DFT results

* aminated m-HfO2(001) (3.8 μ-NH2 and 3.8 μ-OH per nm²), reaction N-H* + MoO2Cl2 → N-MoO2Cl* + HCl, 1.06 nm² cell, gas at 10 Pa: transition-state theory on rev-vdW-DF2//r2SCAN+rVV10 (remark: this method missed its lab check on sticking probabilities; a higher saddle may lie on the way; the slab has a lower form) log10 of net reaction events per site per second at 150 °C, disregarding competing reactions 1.1, log10 of net reaction events per site per second at 250 °C, disregarding competing reactions 2.8, log10 of net reaction events per site per second at 350 °C, disregarding competing reactions 2.3, log10 of net reaction events per site per second at 450 °C, disregarding competing reactions 1.9